Calculated properties

Sn₃Pt₂NiLa₃ [No. 189] by DFT-r2SCAN -> small-sphere absorption in water over the 400–700 nm range 13 μm²/μm³, small-sphere absorption in water over the 700–1350 nm range 4.6 μm²/μm³
Mg3Ir4Al [P4/mmm] by DFT-r2SCAN -> unscreened free-carrier plasma energy ħω_p 7.26 eV, minimum unscreened plasma energy over polarizations 5.78 eV, energy of the lowest plasmon mode 19.43 eV, −ε_1/ε_2 at 633 nm 0.41, solar absorptivity of the opaque material 31 %, visible light transmittance of a 10 nm film 37 %
AlZn₃Ba₂Ge₄ [No. 115] by DFT-r2SCAN -> formation enthalpy -0.44 eV atom⁻¹
Al₈BeMg₃O₁₆ [No. 186] by DFT-r2SCAN -> aluminum 3p occupation number per atom 0.7, occupied Al 3p band centre relative to the VBM -3.24 eV, oxygen 2p occupation number per atom 5.2, occupied O 2p band centre relative to the VBM -2.18 eV
Al₂PbGeO₆ [No. 15] by DFT-r2SCAN -> lead 6s occupation number per atom 1.9, occupied Pb 6s band centre relative to the VBM -5.13 eV, lead 6p occupation number per atom 0.8, occupied Pb 6p band centre relative to the VBM -2.63 eV, aluminum 3p occupation number per atom 0.7, occupied Al 3p band centre relative to the VBM -3.49 eV
Pd₅Y₃ [No. 63] by DFT-r2SCAN -> unscreened free-carrier plasma energy ħω_p 3.43 eV, minimum unscreened plasma energy over polarizations 3.03 eV, energy of the lowest plasmon mode 10.79 eV, −ε_1/ε_2 at 633 nm 0.03, solar absorptivity of the opaque material 44 %, visible light transmittance of a 10 nm film 30 %
Bi₅SnLa₈ [No. 82] by r2SCAN+rVV10 -> local magnetic moment on Sn -0.05 μB
La3Sc7Pt4 [C2/m] by DFT-r2SCAN -> colour parameter L* 79, a* (CIELAB colour) -1, b* 7, colour coordinate C* (CIELAB) 7
V₂AmEuO₈ [No. 119] by DFT-r2SCAN -> Eu-projected spin moment magnitude from a calculation with spin-orbit coupling 6.10 μB, Am-projected spin moment magnitude from a calculation with spin-orbit coupling 5.05 μB, net spin moment with SOC 11.80 μB per formula unit
Zn₃AuRh₂Zr₃ [No. 189] by DFT-r2SCAN -> modulus of rigidity (G) 48.3 GPa, Young's modulus of elasticity 131 GPa, transverse contraction ratio 0.35, mass density 9.37 g cm⁻³, bulk modulus −V(∂P/∂V) 145 GPa, universal anisotropy factor A_U 0.78
Cu₅Ba₁₀O₁₇ [No. 2] by DFT-r2SCAN -> modulus of rigidity (G) 38.0 GPa, Young's modulus of elasticity 99.1 GPa, transverse contraction ratio 0.31, mass density 6.24 g cm⁻³, bulk modulus −V(∂P/∂V) 83.6 GPa, universal anisotropy factor A_U 0.21
NiLaO₃ [No. 140] by r2SCAN+U -> shortest Ni–O bond length 1.94 angstrom, shortest La–O bond length 2.50 angstrom